DFT results

Within PBEsol, Ni2Ge (dinickel germanide) in P6_3/mmc, #194 is found to have a density of states within about 0.4 eV of the Fermi level of 0.574 states/eV per atom.
Within r2SCAN+D3(BJ)-ATM, Ta6S11Br in P3, #143 (long dopant–dopant distance) is found to have a density of states within about 0.4 eV of the Fermi level of 0.515 states/eV per atom.
The point defect Pd_{Ni} (site 3 of 3) in Ni9Y2La in C2/m, #12 (1 of 27 replaced) was studied in r2SCAN, where its density of states within about 0.4 eV of the Fermi level equals 0.945 states/eV per atom.
N substituting for S (site 2 of 2) in La8As3PS4 in R-3m (1 in 8) was studied in r2SCAN, where its density of states within about 0.4 eV of the Fermi level equals 0.351 states/eV per atom.
Within vdW-DF-cx, the neutral point defect V_{Au} (site 1 of 4) in Sn2InAg5Au4 in P3m1, #156 (supercell of 48 atoms) is found to have a density of states within about 0.4 eV of the Fermi level of 0.310 states/eV per atom.
cubic Laves phase Co2Y in Fd-3m, #227 was studied in BEEF-vdW, where its density of states within about 0.4 eV of the Fermi level equals 1.161 states/eV per atom, its spin polarisation near the Fermi level equals -55.35 % and its largest spin moment on one atom equals 1.161 μB.
The neutral point defect Sc_{Se} (5-fold site) in Sc3Y3MgSe8 in R-3m, #166 (supercell of 30 atoms) was studied in HSEsol, where its density of states within about 0.4 eV of the Fermi level equals 0.362 states/eV per atom.
A neutral B interstitial in Rh4Sn3Sb in Pm (32-atom cell) was studied in PBEsol, where its density of states within about 0.4 eV of the Fermi level equals 0.366 states/eV per atom.
Within HISS, Ca2Ir4InGe3 in C222 is found to have a density of states within about 0.4 eV of the Fermi level of 0.300 states/eV per atom.
Within r2SCAN, the neutral point defect V_{Ni} in Ni4ZrHf in F-43m, #216 (supercell of 24 atoms) is found to have a density of states within about 0.4 eV of the Fermi level of 0.845 states/eV per atom.
Within r2SCAN, the point defect W_{Sc} in FeZr2Sc in Pnma, #62 (12.5% W substitution) is found to have a density of states within about 0.4 eV of the Fermi level of 1.040 states/eV per atom.
Within r2SCAN, the neutral point defect V_{Pt} (site 4 of 5) in Pt5S4Se5Te in P3m1, #156 (supercell of 45 atoms) is found to have a density of states within about 0.4 eV of the Fermi level of 0.292 states/eV per atom.
The point defect Au_{Pd} (site 3 of 4) in Pd9Ti2Ge in P4/mmm, #123 (1 of 36 replaced) was studied in HSE06, where its density of states within about 0.4 eV of the Fermi level equals 0.236 states/eV per atom.
LaSrBaO3 in C2/c, #15 was studied in r2SCAN+rVV10, where its density of states within about 0.4 eV of the Fermi level equals 0.264 states/eV per atom.
Within HSE06, the point defect Ag_{Ni} (site 1 of 3) in Ni7Cr in P-6m2, #187 (1 of 21 replaced) is found to have a density of states within about 0.4 eV of the Fermi level of 0.389 states/eV per atom, a spin polarisation near the Fermi level of -22.64 % and a largest spin moment on one atom of 3.239 μB.
Within HSE06, the point defect Mg_{Ca} in pyrochlore Ru2Ca2O7 (1 of 8 replaced) (remark: doubtful: the cell isn't fully relaxed) is found to have a density of states within about 0.4 eV of the Fermi level of 0.207 states/eV per atom.
Within HSE06, Ti4La3SrO12 in Pmm2, #25 is found to have a density of states within about 0.4 eV of the Fermi level of 0.299 states/eV per atom.
Within LDA, the point defect Mo_{Hf} in MnHf in Fd-3m, #227 (1 of 12 replaced) is found to have a density of states within about 0.4 eV of the Fermi level of 1.323 states/eV per atom, a net spin moment of the cell of 0.001 μB and a largest spin moment on one atom of 0.000 μB.
Sn8Si4Ge11N in Amm2, #38 was studied in r2SCAN, where its density of states within about 0.4 eV of the Fermi level equals 0.189 states/eV per atom.
Within PBEsol, Nb2ZrHfN4 in P3m1, #156 is found to have a density of states within about 0.4 eV of the Fermi level of 0.292 states/eV per atom.
Ir6FeRu in P4/mmm, #123 was studied in OFR2, where its density of states within about 0.4 eV of the Fermi level equals 0.972 states/eV per atom and its largest spin moment on one atom equals 2.874 μB.
Within optB86b-vdW, the point defect S_{As} in AlIn3N3As in P3m1, #156 (1 of 4 replaced) is found to have a density of states within about 0.4 eV of the Fermi level of 0.055 states/eV per atom.
Within r2SCAN, the point defect Cu_{Fe} in Co2Fe in P-3m1, #164 (1 of 12 replaced) is found to have a density of states within about 0.4 eV of the Fermi level of 0.713 states/eV per atom, a spin polarisation near the Fermi level of -61.78 %, a net spin moment of the cell of 77.05 μB and a largest spin moment on one atom of 3.021 μB.
Within PBEsol, Ag5Pd6Mg in C2/m, #12 is found to have a density of states within about 0.4 eV of the Fermi level of 0.486 states/eV per atom.